DFT results

compound  space group  functional  electronic DOS at the Fermi energy [per eV per atom]
tetragonal Ga2InGe2  I4/mmm, #139  r²SCAN  0.31
triclinic C28H26FeN4O18  P-1, #2  r²SCAN+rVV10  0.11
hexagonal Rh3YGe2  P63/mmc, #194  r²SCAN  0.36
monoclinic Ni8Co2V  C2/m, #12  r²SCAN  0.88